Ga-Zn-O in the amorphous phase (Ga:Zn at. ratio 1:5), Zn atom (neighbours O at 1.94, 1.94 and 2.05 Å; H at 1.62 Å; nearest metal Zn at 2.93 Å; 1.62 Å from the defect) at an O vacancy holding one H (charge -1; as H on metal; the missing O was bonded to 5 Zn; nearest metals Zn at 2.0 Å, Zn at 2.0 Å, Zn at 2.2 Å, Zn at 2.4 Å and Zn at 2.5 Å) by HSE06 ΔSCF on r2SCAN geometries (remark: not checked against measurements; a learned potential made the glass; it may ionize in a larger cell; metals trap two of the electrons, and in HSE06 such forms are almost never as stable as charge +1; without the cell's charged background, about 0.2 eV higher per unit of positive charge) => XPS chemical shift ΔE_b of the Zn 2p level relative to its mean in the defect-free film -0.23 eV
In-Zn-O in the amorphous phase (In:Zn at. ratio 1:5), Zn atom (with a share of the trapped electrons; neighbours O at 1.95, 2.02 and 2.02 Å; nearest metal In at 2.55 Å; 4.16 Å from the defect) at interstitial H (charge -1; as a hydroxyl; nearest metals Zn at 2.4 Å, Zn at 2.4 Å, Zn at 2.7 Å, Zn at 2.7 Å and Zn at 3.0 Å) by LAK ΔSCF on r2SCAN geometries (remark: not checked against measurements; a learned potential made the glass; it may ionize in a larger cell; metals trap two of the electrons, and in HSE06 such forms are almost never as stable as charge +1; includes a lasting rearrangement of the glass; without the cell's charged background, about 0.2 eV higher per unit of positive charge) => XPS chemical shift ΔE_b of the Zn 2p level relative to its mean in the defect-free film -0.22 eV